DFT results

When a surface Zr atom (bonded to 6 O, and to Cl of the adsorbate; 1.1 Å below the adsorbate-free surface's top heavy atom; one of 2 alike) beside intact adsorbed TaCl5 on bare m-ZrO<sub>2</sub>(-111) surface (adsorbed at an areal density of 0.75/nm²) is calculated with HSE06 ΔSCF on r2SCAN+rVV10 geometries (remark: its lab check passed, but had no case like this; its calibration, in a metal, may not carry over; less sure for a transition metal in a compound), the E<sub>B</sub>(Zr 3d5/2) (adsorbate-free surface E<sub>vac</sub> = 0, calibrated to one experimental line) is 186.86 eV.